When caesium hexafluorobismuthate (CsBiF₆) (R3̄) is calculated with DFT (r2SCAN) (remark: doubtful), the hole mass (harmonic mean over directions) is 8.450 m_e.

When the C_B defect (next to 5 B and 1 P) in boron subphosphide (B₆P) (R3̄m) (substituted fraction x = 1/24) is calculated with MACE-MPA-0+D3(BJ) (machine-learned potential), the substitution energy is 1.8 eV.

When the Pb_Al defect (next to 1 As and 3 Sb) in Al₂AsSb (R3m) (substituted fraction x = 1/14) is calculated with DFT (PBEsol), the calculated widest gap near the Fermi level is 0.310 eV and the calculated gap between filled and empty levels is 0.000 eV.

When FeMoSi₂(001) surface (P2₁) (4.7 Å thick layer) is calculated with DFT (PBEsol), the surface energy is 2.6 J/m².

When WSiC2 (P3m1) is calculated with DFT (PBEsol), the energy of formation is 0.2 eV per atom.

We ran SevenNet-0 (machine-learned potential) on RuRhAl₂(110) surface (P4/mmm) (10.6 Å thick layer) and found that its surface energy is 2.2 J/m².

We ran rVV10 on ZrTiSi₂(010) surface (P2₁/m) (5.6 Å thick layer) (remark: doubtful: it includes the strain energy of another functional's geometry) and found that its surface energy is 1.9 J/m².

When the neutral Vac_Sr defect (8-fold site) in Ruddlesden–Popper Sr₃Ir₂O₇ (Ccce) (48-atom supercell, elemental reference states) is calculated with DFT (PBEsol), the defect formation energy is 5.9 eV.